Calculated properties

Crystal, Symmetry, Functional, Result
As1 B1 Cr1 O1, #26, r²SCAN, states at the Fermi level per eV per atom of its element (Cr 3d) 0.25; states at the Fermi level per eV per atom of its element (B 2p) 0.033; states at the Fermi level per eV per atom of its element (As 4s) 0.032; states at the Fermi level per eV per atom of its element (As 4p) 0.16; states at the Fermi level per eV per atom of its element (O 2p) 0.008
Cs1 F6 U1, #148, HSE06, calculated least direct gap 4.33 eV